NaTl2NpCl6 [C2/m, no. 12] was studied in r2SCAN+U, where its sizes of spin moments (with spin-orbit coupling, Np) equals 3.57 μB and its net spin moment (with spin-orbit coupling) equals 3.88 μB per formula unit.
Sc7Zr2 [Cmcm, no. 63] was studied in r2SCAN meta-GGA, where its nearest neighbours (Zr–Zr) equals 3.11 Å, its nearest neighbours (Sc–Zr) equals 3.15 Å and its nearest neighbours (Sc–Sc) equals 3.17 Å.
Mg8RhBi2 [C2/m] was studied in r2SCAN meta-GGA, where its volume equals 23 Å³/atom.
Within r2SCAN meta-GGA, Rb3YbF6 [P2_1/c, no. 14] is found to have a net moment of 0.1 μB/atom.